Simulation summary

HISS predicts that a Ga dangling bond back-bonded to three As atoms near the Al$_{2}$O$_{3}$/In$_{0.5}$Ga$_{0.5}$As(110) interface (1.1 Å into the In0.5Ga0.5As from interface 1, the upper (110) face of In0.5Ga0.5As against Al2O3) (remark: one site in one model; one charge is only metastable; the same calculation in HSE06 failed its lab check on Si and SiC) has a (+1/0) charge transition level above the VBM of In$_{0.5}$Ga$_{0.5}$As of 1.18 eV.